First-principles data

formula  case  theory  remark  result
the fcc Ir(111) / 1 atomic plane of bcc W(110) / fcc Ir(111) junction  listed from the bottom up, matched at 15:14:15 surface cells, strained by up to 1.8%, each crystal's close-packed rows turned from the last one's by 11° then 11°, the two leads twinned  LAK + Landauer transport  the same calculation in r2SCAN missed its lab check on sharp joins of pure metals; an idealized interface; a layer is distorted or partly rebuilt  specific resistance 1.14 fΩ m²; mean electron reflection probability 67.7 %; Landauer conductance per area 0.5955 ×10¹⁵ S/m²
C54 TiSi2(001) / 4 atomic planes of rock-salt TiN(001) / C54 TiSi2(001) junction  listed from the bottom up, matched at 5:12:5 surface cells, strained by up to 3.9%, each crystal's close-packed rows turned from the last one's by 15° then 15°, with a the shortest axis and c the longest  LAK + Landauer transport  the same calculation in r2SCAN missed its lab check on sharp joins of pure metals; an idealized interface; may not be converged  specific resistance 3.85 fΩ m²; mean electron reflection probability 66.9 %; Landauer conductance per area 0.1736 ×10¹⁵ S/m²
the C11b MoSi2(110) / 7 atomic planes of N-terminated rock-salt TaN(111) / C11b MoSi2(110) junction  listed from the bottom up, matched at 3:7:3 surface cells, strained by up to 3.3%, each crystal's close-packed rows turned from the last one's by 19° then 19°  LAK + Landauer transport  the same calculation in r2SCAN missed its lab check on sharp joins of pure metals; an idealized interface; sensitive to the cell, as the crystal has few channels  specific resistance 60.8 fΩ m²; mean electron reflection probability 86.6 %; Landauer conductance per area 0.01424 ×10¹⁵ S/m²
7.9 C atoms/nm² at the interface between CsCl-type RuAl(110) and CsCl-type RuAl(110)  listed from the bottom up, close-packed rows parallel  LAK + Landauer transport  the same calculation in r2SCAN missed its lab check on sharp joins of pure metals; an idealized interface; a lower structure may exist  specific resistance 1.78 fΩ m²; mean electron reflection probability 70.7 %; Landauer conductance per area 0.3970 ×10¹⁵ S/m²
Σ9(114) symmetric [1-10] tilt boundary in face-centered cubic rhodium  -  PBEsol + Landauer transport  the same calculation in r2SCAN missed its lab check  specific resistance 0.418 fΩ m²; mean electron reflection probability 49.6 %; Landauer conductance per area 1.187 ×10¹⁵ S/m²
the fcc Ir(111) / 4 atomic planes of hcp Ru(0001) / fcc Ir(111) junction  listed from the bottom up, strained by up to 0.4%, close-packed rows parallel, the two leads aligned  PBEsol + Landauer transport  the same calculation in r2SCAN missed its lab check on sharp joins of pure metals; an idealized interface  specific resistance 0.368 fΩ m²; mean electron reflection probability 41.1 %; Landauer conductance per area 1.116 ×10¹⁵ S/m²
asymmetric 19.1° tilt grain boundary about [0001], (2 -3 1 0)/(1 -1 0 0) in hcp Ru  -  LAK + Landauer transport  the same calculation in r2SCAN missed its lab check  specific resistance 0.686 fΩ m²; mean electron reflection probability (incident from the (2 -3 1 0) grain) 50.4 %; mean electron reflection probability (incident from the (1 -1 0 0) grain) 48.9 %; Landauer conductance per area 0.7231 ×10¹⁵ S/m²
Al substituting for Sc at the asymmetric 35.4° grain boundary (1 -4 1)/(-11 -4 5) (Σ27) in L12 Al3Sc  lowest arrangement found, 0.94 antisite atoms per nm²  LAK + Landauer transport  the same calculation in r2SCAN missed its lab check on pure metals' clean boundaries  specific resistance 1.65 fΩ m²; mean electron reflection probability (incident from the (1 -4 1) grain) 49.1 %; mean electron reflection probability (incident from the (-11 -4 5) grain) 47.9 %; Landauer conductance per area 0.2933 ×10¹⁵ S/m²
Σ5 (430)/(100)[001] asymmetric tilt grain boundary in bcc Nb  -  PBEsol + Landauer transport  the same calculation in r2SCAN missed its lab check; may depend on the cell's size  specific resistance 0.595 fΩ m²; mean electron reflection probability (incident from the (430) grain) 52.7 %; mean electron reflection probability (incident from the (100) grain) 54.0 %; Landauer conductance per area 0.8962 ×10¹⁵ S/m²
the Σ13 (431)[-111] symmetric tilt grain boundary in fluorite NiSi2  -  r²SCAN + Landauer transport  this method missed its lab check on pure metals' clean boundaries  specific resistance 3.80 fΩ m²; mean electron reflection probability 67.6 %; Landauer conductance per area 0.1780 ×10¹⁵ S/m²
Ru/a-Ta3SiN2/Ru junction with an approximately 10 Å film of melt-quenched Ta3SiN2 between hcp Ru(0001) slabs  the lowest in energy of 3 small samples, listed from the bottom up, close-packed rows parallel  PBEsol + Landauer transport  the same calculation in r2SCAN missed its lab check on sharp joins of pure metals; a learned potential made the glass  specific resistance 3.20 fΩ m²; mean electron reflection probability 84.3 %; Landauer conductance per area 0.2633 ×10¹⁵ S/m²
fcc Ir(001)/O (6.8 atoms/nm²)/fcc Ir(001) interface  listed from the bottom up, close-packed rows parallel  LAK + Landauer transport  the same calculation in r2SCAN missed its lab check on sharp joins of pure metals; an idealized interface  specific resistance 0.423 fΩ m²; mean electron reflection probability 45.6 %; Landauer conductance per area 1.078 ×10¹⁵ S/m²